r²SCAN predicts that rhombohedral Ga3RuY2 [R-3m, no. 166] has a Ga 4p orbital occupancy per atom of 2.3 and an occupied Ga 4p band centre relative to EF of -3.15 eV. r²SCAN predicts that tetragonal Ga3Ni4La2Ge [P-4m2, no. 115] has a Ge 4p orbital occupancy per atom of 2.9 and an occupied Ge 4p band centre relative to EF of -3.21 eV.